* In2Pt3Si in Cmcm, orthorhombic: DFT-r2SCAN N(EF) 0.29 per eV per atom
* spinel Mn3NiLi2O8: r2SCAN+U G 74.6 GPa, elastic modulus 190 GPa, Poisson ratio 0.27, D_calc 4.45 g/cm3, bulk modulus (K) 138 GPa, universal anisotropy factor AU 0.36
* ZrHf2Ba3O9 in P-3m1, trigonal: DFT-r2SCAN K/μ 1.59, longitudinal sound velocity vL 6.40 km s⁻¹, transverse speed of sound 3.75 km s⁻¹, vm 4.15 km s⁻¹, Debye temp. 505 K, κ_min 1.3 W m-1 K-1
* SrZnFeP2O8 in P-1, triclinic: r2SCAN+U elastic tensor component C11 159 GPa, elastic tensor component C12 70.4 GPa, elastic tensor component C13 67.0 GPa, elastic tensor component C22 112 GPa, elastic tensor component C23 64.9 GPa, elastic tensor component C33 148 GPa
* Ca2Ir5SnSi2 in P4/mbm: DFT-r2SCAN bare intraband plasma frequency ħω_p 3.64 eV, unscreened plasma energy (minimum over polarisation directions) 2.52 eV, lowest plasmon excitation energy 18.27 eV, solar absorptance αs (opaque) 41 %, VLT (10 nm film) 28 %, width of the hyperbolic region 0.00 eV
* C10H18Cl4CuN4 in P-1, triclinic: r2SCAN+rVV10 electron DOS effective mass 8.7 m_0, effective conduction band density of states (300 K) 6.4e+20 cm⁻³, energy separation to the next conduction band of the same spin 0.02 eV, energy offset to the CBM of the other spin channel 3.38 eV, DOS effective mass m*_DOS (holes) 16 m_0, hole effective density of states (Nv) at 300 K 1.6e+21 cm⁻³
* RhZnAgF6 in P-31c, trigonal: DFT-r2SCAN K0 56 GPa
* NiDyGe3 in Cmmm, orthorhombic: DFT-r2SCAN bare intraband plasma frequency ħω_p 4.18 eV, unscreened plasma energy (minimum over polarisation directions) 2.53 eV, lowest plasmon excitation energy 16.65 eV, solar absorptance αs (opaque) 44 %, VLT (10 nm film) 22 %, width of the hyperbolic region 0.00 eV
* Fr3Co2Cl8 in R-3m: r2SCAN+U+rVV10 average Fr Bader charge 0.90 e, average Co Bader charge 1.31 e, average Cl Bader charge -0.66 e
* PtMgLiSb in F-43m, cubic: DFT-r2SCAN per-atom electron population of the occupied Pt(5d) states 9.3, centre of gravity of the occupied Pt 5d states with respect to the Fermi energy -4.45 eV, per-atom electron population of the occupied Sb(5s) states 1.7, centre of gravity of the occupied Sb 5s states with respect to the Fermi energy -11.06 eV, per-atom electron population of the occupied Sb(5p) states 4.2, centre of gravity of the occupied Sb 5p states with respect to the Fermi energy -4.76 eV
* U3Rb3GeSe8 in R-3m, rhombohedral: r2SCAN+rVV10 saturation magnetic polarisation Js 0.17 T, spin polarization ratio at the Fermi level 100 %
* C15H12Cl2O2 in P-1, triclinic: DFT-HSE06 theoretical band gap 4.7 eV